compound	functional	remark	result
film of α-SrTa2O6(101) on hexagonal ZnS(10-10) [4H polytype]	r2SCAN+rVV10	-	work of separation per unit area 0.872 J/m2; minimum interfacial distance 1.95 Å; interfacial dipole energy -2.05 eV
Sb(0001) on Mg2SiO4(100) (olivine structure)	r2SCAN+rVV10	this method failed a lab check: a work of adhesion's change between two substrates	interface separation energy 0.380 J/m2; W_ad (capped at 2γ_metal) 0.384 J/m2; wetting angle θ 73.8 °
film of Mg(0001) on LaScO3(100)	r2SCAN+rVV10	this method failed a lab check: a work of adhesion's change between two substrates	interface separation energy 1.00 J/m2; W_ad (capped at 2γ_metal) 0.999 J/m2; wetting angle θ 59.6 °
film of fcc Al(110) on tetragonal Zr3Si(110), lattice match 2	r2SCAN+rVV10	-	work of separation per unit area 3.42 J/m2; minimum interfacial distance 2.73 Å; V_CPD 0.200 eV
film of tetragonal WO3(001) on tetragonal Ba4Sb2O(001)	r2SCAN+rVV10	-	work of separation per unit area 0.985 J/m2; minimum interfacial distance 2.70 Å; interfacial dipole energy 2.54 eV
film of tetragonal BiOF(001) on tetragonal Ca3BN3(110)	r2SCAN+rVV10	-	work of separation per unit area 0.890 J/m2; minimum interfacial distance 2.22 Å; interfacial dipole energy 1.26 eV
film of 1T'-MoTe2(001) on cubic TaN(100)	r2SCAN+rVV10	-	work of separation per unit area 1.24 J/m2; minimum interfacial distance 2.81 Å; V_CPD 1.58 eV
film of cubic GaP(110) on orthorhombic BaTiO3(010)	r2SCAN+rVV10	-	work of separation per unit area 1.24 J/m2; minimum interfacial distance 1.97 Å; interfacial dipole energy 2.12 eV
film of tetragonal YSi2(103) on tetragonal LaCuOSe(101), lattice match 2	r2SCAN+rVV10	this method failed a lab check: work of separation	work of separation per unit area 1.24 J/m2
film of cubic ScNiBi(110) on tetragonal CuGaSe2(110)	r2SCAN+rVV10	-	work of separation per unit area 1.23 J/m2; minimum interfacial distance 2.24 Å; interfacial dipole energy -0.984 eV
film of rhombohedral NaInS2(10-14) on kesterite Cu2ZnSnS4(001)	r2SCAN+rVV10	-	work of separation per unit area 0.785 J/m2; minimum interfacial distance 2.30 Å
Fm-3m NbN(100) on R-3m RbSmSe2(10-14)	r2SCAN+rVV10	this method failed a lab check: work of separation	work of separation per unit area 0.952 J/m2